DFT results

r2SCAN gives Li2AgAs (P63mc) a heat of formation of -0.55 eV atom⁻¹. r2SCAN gives EuAu4Ge2 (Cmmm) a heat of formation of -0.39 eV atom⁻¹. r2SCAN gives V2PO4F (Cc) a heat of formation of -2.32 eV atom⁻¹. PBE predicts that 4H-BaRuO3 has a heat of formation of -1.80 eV atom⁻¹.